First-principles data

r2SCAN+rVV10 run on unsupported (001) nanosheet comprising 2 cationic layers of orthorhombic Pbcn-ZrO2, indexed on a 5.0 × 5.6 × 5.2 Å cell, bare (remark: not checked against measurements; the Pbcn crystal isn't quite a minimum; the film left that phase as it relaxed, and what it became depends on the search) finished: layer-resolved ECoN averaged over both slab faces, cation layer 1 from the surface = 4.9
r2SCAN+rVV10 run on free-standing (100) slab of monoclinic (P21/c) Hf0.5Zr0.5O2 with 6 cation layers, Hf and Zr in alternate planes, with 1 × (O replaced by NH) on each face per 27 Å² cell (remark: not checked against measurements) finished: layer-resolved ECoN averaged over both slab faces, cation layer 1 from the surface = 5.6, layer-resolved ECoN averaged over both slab faces, cation layer 2 from the surface = 6.6, layer-resolved ECoN averaged over both slab faces, cation layer 3 from the surface = 6.8
r2SCAN+rVV10 run on substrate-free alpha-Al2O3 film (R-3c corundum) with (01-12) orientation and 5 layers of cations, indexed on a 4.8 × 4.8 × 13.0 Å cell, bare (remark: not checked against measurements) finished: cation layer 1 effective coordination number (layers numbered from the higher-vacuum-level side) = 3.7, cation layer 2 effective coordination number (layers numbered from the higher-vacuum-level side) = 5.6, cation layer 3 effective coordination number (layers numbered from the higher-vacuum-level side) = 5.7, cation layer 4 effective coordination number (layers numbered from the higher-vacuum-level side) = 5.8, cation layer 5 effective coordination number (layers numbered from the higher-vacuum-level side) = 4.8
r2SCAN+rVV10 run on a free-standing (001) film of 6 cation layers cut from tetragonal (P42/nmc) HfO2, indexed on a 3.6 × 3.6 × 5.2 Å cell, with 1 × (O replaced by NH) on each face per 25 Å² cell (remark: not checked against measurements; it may have no barrier to the lower form; only metastable) finished: layer-resolved ECoN averaged over both slab faces, cation layer 1 from the surface = 4.8, layer-resolved ECoN averaged over both slab faces, cation layer 2 from the surface = 6.1, layer-resolved ECoN averaged over both slab faces, cation layer 3 from the surface = 6.4
r2SCAN+rVV10 run on freestanding (11-20)-oriented film of wurtzite AlN (P63mc, 5 cation layers thick), bare (remark: not checked against measurements) finished: layer-resolved ECoN averaged over both slab faces, cation layer 1 from the surface = 3.0, layer-resolved ECoN averaged over both slab faces, cation layer 2 from the surface = 4.0, layer-resolved ECoN averaged over both slab faces, cation layer 3 from the surface = 4.0
r2SCAN+rVV10 run on substrate-free ultrathin film of anatase-type TiO2 (parent space group I41/amd, (001) orientation, 6 cation layers), 2×2 cell, with 1 × (O replaced by 2 Cl) on each face per 57 Å² cell (remark: not checked against measurements) finished: layer-resolved ECoN averaged over both slab faces, cation layer 1 from the surface = 4.5, layer-resolved ECoN averaged over both slab faces, cation layer 2 from the surface = 5.9, layer-resolved ECoN averaged over both slab faces, cation layer 3 from the surface = 6.0
r2SCAN+rVV10 run on unsupported 8-cation-layer slab model of the rutile (P42/mnm) SnO2 (110) surface, bare (remark: not checked against measurements) finished: layer-resolved ECoN averaged over both slab faces, cation layer 1 from the surface = 5.3, layer-resolved ECoN averaged over both slab faces, cation layer 2 from the surface = 6.0, layer-resolved ECoN averaged over both slab faces, cation layer 3 from the surface = 6.0, layer-resolved ECoN averaged over both slab faces, cation layer 4 from the surface = 6.0
r2SCAN+rVV10 run on free-standing (01-11) film of 8 cation layers cut from hexagonal (P-3m1) La2O3, indexed on a 3.9 × 3.9 × 6.1 Å cell, bare (remark: not checked against measurements) finished: layer-resolved ECoN averaged over both slab faces, cation layer 1 from the surface = 5.0, layer-resolved ECoN averaged over both slab faces, cation layer 2 from the surface = 6.1, layer-resolved ECoN averaged over both slab faces, cation layer 3 from the surface = 5.8, layer-resolved ECoN averaged over both slab faces, cation layer 4 from the surface = 6.0